Simulation summary

Task: estimate the r2SCAN+rVV10 result for La2Cl3 (lanthanum sesquichloride) (space group C2/m, no. 12).
Answer: average volume per atom 30.6 Å3/atom

Task: estimate the DFT-r2SCAN result for Na2SnTeO6 (space group P-31c).
Answer: electron effective mass for density of states calculations 0.43 m_e, effective density of states at the conduction band edge at room temperature 7.2e+18 per cm³, E_CB2 − E_CB1 0.76 eV, m_h 13 m_e, DOS effective mass m*_DOS (holes) 23 m_e and valence-band effective DOS at room temperature 2.8e+21 per cm³

Task: estimate the DFT-r2SCAN result for Sn2GaCa2 (space group C2/m, no. 12).
Answer: real part ε_1 of the complex permittivity for 633 nm light 4.8 and optical dielectric constant (imaginary part, 633 nm) 22

Q: What does r2SCAN+U give for SrNi2Sn2O7 (space group I4/mmm)?
A: The size of the Ni NMR quadrupolar coupling C_Q is 8.46 MHz, the highest zero-field quadrupole resonance frequency of the Ni nuclei is 4.23 MHz, the electric field gradient V_zz at Sn is -4.84 ×10²¹ V/m² and the Sn quadrupolar asymmetry parameter η_Q is 0.01.

Q: What does r2SCAN+rVV10 give for Li2BaThBr8 (space group P2/m)?
A: The calculated smallest direct band-gap energy E_g,dir is 3.98 eV and the calculated E_gap with SO coupling is 3.80 eV.

Q: What does r2SCAN shifted to the HSE06 gap give for Cr2BiCsO8 (space group C2/m, no. 12)?
A: The n_∞ is 2.04, the high-frequency relative permittivity is 4.15, the refractive index at 589 nm is 2.16, the optical anisotropy Δn in the long-wavelength limit is 0.087, the birefringence at 589 nm is 0.131 and the Abbe number is 10.

Task: estimate the DFT-r2SCAN result for RhNi3Ca2Si4 (space group P-4m2, no. 115).
Answer: R at λ = 450 nm 44 %, R at λ = 550 nm 56 %, R at λ = 633 nm 59 % and R at λ = 650 nm 61 %

Task: estimate the r2SCAN+rVV10 result for TaCs7O6 (space group Ibam, no. 72).
Answer: average volume of cesium atoms by Bader partitioning 36.1 Å³, average volume of tantalum atoms by Bader partitioning 11.9 Å³ and average volume of oxygen atoms by Bader partitioning 19.3 Å³

Q: What does DFT-r2SCAN give for AlU (space group Pmma, no. 51)?
A: The D(E_F) with spin-orbit interaction is 1.19 per eV per atom.

Task: estimate the DFT-r2SCAN result for AcKO2 (space group R-3m, no. 166).
Answer: energy above the convex hull 0.0 meV atom⁻¹, cohesive energy 5.29 eV atom⁻¹, ρ_calc 6.14 g/cm^3 and ΔE_f with SOC -2.774 eV atom⁻¹

Task: estimate the DFT-r2SCAN result for Sn2Ru2Y2C (space group C2/m, no. 12).
Answer: minimum ruthenium–carbon bond distance d_min 1.85 Å, minimum ruthenium–tin bond distance d_min 2.62 Å and minimum yttrium–carbon bond distance d_min 2.70 Å

Task: estimate the DFT-r2SCAN result for WTiHf (space group Imma, no. 74).
Answer: 5d orbital population per Hf atom (occupied states) 3.0, centre of gravity of the occupied Hf 5d states with respect to the Fermi energy -1.20 eV, 3d orbital population per Ti atom (occupied states) 2.9, centre of gravity of the occupied Ti 3d states with respect to the Fermi energy -1.17 eV, 5d orbital population per W atom (occupied states) 5.2 and centre of gravity of the occupied W 5d states with respect to the Fermi energy -1.72 eV

Q: What does DFT-r2SCAN give for InRh2Ca8 (space group C2, no. 5)?
A: The minimum calcium–rhodium bond distance d_min is 2.88 Å and the minimum calcium–indium bond distance d_min is 3.15 Å.

Q: What does DFT-r2SCAN give for iridium-193 Mössbauer spectra of IrRhV (space group Cmcm, no. 63)?
A: The isomeric shift of iridium referred to Ir metal is 1.16 mm/s.

Task: estimate the DFT-HSE06 result for V3O5F (space group C2/m).
Answer: highest V on-site moment magnitude within atom-centered spheres 1.49 μ_B

Q: What does DFT-r2SCAN give for Al4BaO7 (space group Pnma, no. 62)?
A: The hydrostatic pressure coefficient of the energy gap is 73.2 meV/GPa, the calculated dE_g/d ln V is -5.87 eV, the calculated rate of change of the minimum vertical gap with the natural logarithm of volume is -5.87 eV and the B is 80.2 GPa.

Task: estimate the r2SCAN+U result for MnAl2AsO8 (space group Cmmm).
Answer: shear modulus 145 GPa, elastic modulus 359 GPa, Poisson's ratio 0.24, ρ_calc 4.76 g/cm^3, B 225 GPa and Ranganathan–Ostoja-Starzewski anisotropy index 0.82

Q: What does DFT-HSE06 give for FeBaF5 (space group P2_1/c, no. 14)?
A: The calculated energy band gap is 5.12 eV.

Q: What does DFT-r2SCAN give for TaB3 (space group C2/m, no. 12)?
A: The Ta 5d partial density of states at the Fermi level per eV per Ta atom is 0.50 and the B 2p partial density of states at the Fermi level per eV per B atom is 0.080.

Q: What does DFT-r2SCAN give for Zn4B6O12Se (space group I-43m, no. 217)?
A: The electric field gradient V_zz at Zn is -1.59 ×10²¹ V/m², the Zn quadrupolar asymmetry parameter η_Q is 0.00, the size of the Zn NMR quadrupolar coupling C_Q is 4.70 MHz, the highest zero-field quadrupole resonance frequency of the Zn nuclei is 1.41 MHz, the electric field gradient V_zz at B is -0.139 ×10²¹ V/m² and the B quadrupolar asymmetry parameter η_Q is 0.00.

Task: estimate the r2SCAN+rVV10 shifted to the HSE06 gap result for Cs2RbRuCl6 (space group Fm-3m).
Answer: α at 589 nm (direct transitions only) 0.00 per μm and ideal solar cell efficiency for a 0.5 μm thick absorber with direct absorption only 5.2 %

Q: What does r2SCAN+U+rVV10 give for CrTlRb2Br6 (space group P2_1/c, no. 14)?
A: The electron effective mass for density of states calculations is 8.9 m_e, the effective density of states at the conduction band edge at room temperature is 6.7e+20 per cm³, the energy separation to the next conduction band of the same spin is 0.00 eV, the m_h is 2.5 m_e, the DOS effective mass m*_DOS (holes) is 5.2 m_e and the valence-band effective DOS at room temperature is 2.9e+20 per cm³.

Task: estimate the DFT-r2SCAN result for Au2PtSc (space group I4/mmm, no. 139).
Answer: maximum ρλ over the transport axes 16.0 ×10⁻¹⁶ Ω m²

Q: What does r2SCAN+rVV10 give for SnGaBr5 (space group Cc, no. 9)?
A: The 4p orbital population per Br atom (occupied states) is 5.3 and the Br 4p-band center vs. VBM (occupied states) is -1.87 eV.

Task: estimate the DFT-r2SCAN result for ScRhCu2 (space group P4/mmm) (remark: metallic, and in good metals electrons carry most of the heat).
Answer: electronic thermal conductivity κ_e at room temperature estimated using the Wiedemann-Franz law 66 W m-1 K-1, Pugh ratio (K/G) 2.37, longitudinal sound velocity v_L 5.36 km/s, shear sound velocity 2.78 km/s, Debye-averaged speed of sound 3.12 km/s, Θ_D 386 K and lower limit of lattice thermal conductivity 1.0 W m-1 K-1

Task: estimate the DFT-r2SCAN result for ZnMgSr (space group P4/nmm, no. 129).
Answer: shear modulus 15.8 GPa, elastic modulus 40.4 GPa, Poisson's ratio 0.28, ρ_calc 3.50 g/cm^3, B 30.1 GPa and Ranganathan–Ostoja-Starzewski anisotropy index 1.2

Task: estimate the DFT-r2SCAN result for Sn2Ti4N (space group I4/mmm, no. 139).
Answer: formation enthalpy -0.81 eV atom⁻¹

Task: estimate the r2SCAN shifted to the HSE06 gap result for ordered K0.5Na0.5SnF3 (space group R3, no. 146).
Answer: threshold energy for direct absorption of 1 per micrometer 5.16 eV, calculated absorption edge offset above E_g 0.08 eV, threshold energy for direct absorption of 10 per micrometer 5.54 eV, α at 589 nm (direct transitions only) 0.00 per μm and ideal solar cell efficiency for a 0.5 μm thick absorber with direct absorption only 0.0 %

Task: estimate the r2SCAN+rVV10 result for Au2Sr6NS (space group P2_1/c, no. 14).
Answer: D(E_F) with spin-orbit interaction 0.66 per eV per atom

Task: estimate the DFT-r2SCAN result for PtCoZrSc (space group F-43m, no. 216).
Answer: average volume per atom 17.4 Å3/atom

Q: What does DFT-r2SCAN give for Sn3La10Sb3 (space group P-62m, no. 189)?
A: The average volume of lanthanum atoms by Bader partitioning is 29.0 Å³, the average volume of tin atoms by Bader partitioning is 42.7 Å³ and the average volume of antimony atoms by Bader partitioning is 42.1 Å³.

Q: What does r2SCAN+rVV10 give for ruthenium-99 Mössbauer spectra of RuNbTe2 (space group P2_1/c, no. 14)?
A: The isomeric shift of ruthenium referred to Ru metal is -0.31 mm/s, the Ru quadrupole coupling constant is 0.58 mm/s, the electric field gradient V_zz at Ru is 7.48 ×10²¹ V/m² and the Ru quadrupolar asymmetry parameter η_Q is 0.77.